DFT results

crystal & measured & method & computed VBM–CBM gap [eV] \\
\hline
orthorhombic KClO$_4$ & band gap = 6.0 eV (approximate value) & hybrid DFT (HSE06) & 8.2 \\